First-principles data

ZrTiSn in P-62m; MACE-MPA-0 (machine-learned potential); E_f: -0.43 eV atom⁻¹
Mg2Cd3S3Te2 in R3m, (11-20) surface, 4.3 Å film; sX-LDA (remark: doubtful: it includes the strain energy of another functional's geometry); E_surf: 0.35 J/m^2
CrSnO4 in I-4m2, (100) surface, 7.6 Å film; MACE-MPA-0 (machine-learned potential); E_surf: 0.72 J/m^2
tetragonal Ba3Ru2O7 in I4/mmm, tetragonal, neutral barium-site vacancy (9-fold site), pure-element reservoirs, 24-atom supercell; GAM (remark: doubtful: it includes the strain energy of another functional's geometry); defect formation enthalpy ΔHf: 4.37 eV